Computed values

Formula  Symmetry  Case  Method  Surface energy σ [J m-2]  measured
hcp Fe  P63/mmc  (0001) surface, 3.8 Å film  SevenNet-l3i5 (machine-learned potential)  1.41  Fe (δ, Im-3m): mean surface energy 2.22 J/m² (high temperature, near melting point)
Ru2GeSi(100) surface  P2_1, #4  9.5 Å film  DFT (PBEsol)  2.07  -